DFT results

Formula, Case, Theory, Remark, Result
amorphous InGaZnO4 of low density (4.75 g/cm³), "O atom (bonded to 1 In and 2 Ga; 3.49 Å from the defect) at interstitial H (charge +1; as a hydroxyl; nearest metals Ga at 2.6 Å, In at 2.8 Å, Ga at 2.9 Å, Zn at 3.0 Å and Zn at 3.4 Å)", HSE06 on r²SCAN geometries, such values missed their lab check; a learned potential made the glass, quadrupole coupling C_Q of ¹⁷O 5.05 MHz
a-SiO2 (4.1 OH/nm²), "reaction O-[C4H12NSi]* + Hf(OtBu)4 → O-Hf(OtBu)3* + [C4H12NSi]OtBu (Hf(OtBu)4 = tetrakis(tert-butoxo)hafnium) at a full inhibitor layer of bis(dimethylamino)dimethylsilane (bound by SiMe2(NMe2)2 + H* → SiC4H12N* + C2H7N; 2.1 per nm²), cell footprint 1.45 nm², gas pressure set to 10 Pa", transition-state theory on rev-vdW-DF2//r²SCAN+rVV10, not checked against measurements; crowded by its periodic images; one patch of a glass that a learned potential made; the slab has a lower form; with estimated vibrations, "log10 of the net rate per site in s⁻¹, ignoring competing reactions (150 °C) -35.4; log10 of the net rate per site in s⁻¹, ignoring competing reactions (250 °C) -29.8; log10 of the net rate per site in s⁻¹, ignoring competing reactions (350 °C) -26.0"